DFT results

| compound | symmetry | theory | result |
|---|---|---|---|
| CaFe<sub>4</sub>P<sub>4</sub>O<sub>16</sub> | P1 | r2SCAN+U | closest P–O contact distance 1.51 Å; closest Fe–O contact distance 1.85 Å; closest Ca–O contact distance 2.30 Å |
| intermetallic Ca<sub>2</sub>NiCu | P2<sub>1</sub>/m | r2SCAN | closest Ni–Cu contact distance 2.36 Å; closest Ca–Cu contact distance 2.94 Å |
| Mg4PdAg5 | C2/m | r2SCAN | closest Mg–Pd contact distance 2.73 Å; closest Mg–Ag contact distance 2.75 Å; closest Pd–Ag contact distance 2.85 Å |
| NaTcBr5 | C2/c | r2SCAN+rVV10 | closest Tc–Br contact distance 2.48 Å; closest Na–Br contact distance 2.91 Å |